DFT results

When a HfSSe monolayer (S-Hf-Se from the bottom) on HfS2, the upper layer displaced by 1/6 of the long diagonal of the cell relative to AbC CbA stacking (in-plane positions lettered from the bottom up, anions as capitals, layers strained to match, AbC AcB corresponds to 1/3) is calculated with r²SCAN+rVV10 (remark: not checked against measurements), the energy referenced to the AbC AcB stacking order is 37.17 meV per unit cell, the interlayer distance between facing atomic planes is 3.372 Å and the electrostatic potential of the top vacuum region relative to the bottom one is -28.3 mV.